Computed values

Formula  System  Theory  Remark  ¹⁷O quadrupolar coupling constant C_Q [MHz]
non-crystalline InGaZnO4 formed by cooling at 270 kelvin per picosecond  O atom (bonded to 1 Ga and 2 Zn; 1.99 Å from the defect) at an O vacancy holding two H (charge +2; as one H on metal and a hydroxyl; the missing O was bonded to 2 In, 1 Ga and 1 Zn; nearest metals Ga at 1.7 Å, Zn at 2.2 Å, In at 2.3 Å, In at 2.3 Å and In at 3.7 Å)  LAK on r²SCAN geometries  such values missed their lab check; a learned potential made the glass  4.28